Task: estimate the r²SCAN result for indium gallium zinc oxide (ZnInGaO4) (No. 160).
Answer: optical dielectric constant 4.08, lowest optical phonon frequency at Γ 90 cm-1 and highest optical phonon frequency for q → 0 including the nonanalytic term 664 cm-1
In experiments on ZnInGaO4 (phase not stated), the electronic permittivity is 3.6.

Q: What does r2SCAN+rVV10 give for ZnK2O2 (No. 72)?
A: The ρ_calc is 3.56 g cm⁻³, the ΔE vs. competing phases is -19 meV/atom and the cohesive energy Ec is 3.37 eV/atom.
When it is measured, the density is 3.36 g/cm³ (orthorhombic).

Task: estimate the r2SCAN+rVV10, averaged at 300 K result for AlGe2Se (No. 164).
Answer: avg. mh* 0.44 m₀

Q: What does r2SCAN+rVV10 give for Li3AgBr4 (Pm-3m)?
A: The V/N is 21.7 Å^3/atom.